Simulation summary

La4Mg3Pd [P4/mmm] | r2SCAN | L* 79 | a* 4 | b* -1 | C*ab 4
rubidium yttrium zirconium sulfide (Rb₃Y₂ZrS₆) [C2/m] | r2SCAN+rVV10 | L* 47 | a* 0.00 | b* -6 | C*ab 6
intermetallic TiTaFeRu [F4̄3m] | r2SCAN | L* 81 | a* -2 | b* 1 | C*ab 3
intermetallic Zr₄CuZn [I422] | r2SCAN | L* 82 | a* -1 | b* 5 | C*ab 5
intermetallic AgAu₃Ga [P2₁/m] | r2SCAN | L* 89 | a* -1 | b* 8 | C*ab 8
intermetallic CrCoPt₂ [P4/mmm] | r2SCAN | L* 84 | a* 0.00 | b* 1 | C*ab 1
intermetallic Sr₄PdPt₃ [Pmm2] | r2SCAN | L* 70 | a* 1 | b* -4 | C*ab 4
Pd6ZnSb2 [P-62m] | r2SCAN | L* 80 | a* -2 | b* 4 | C*ab 5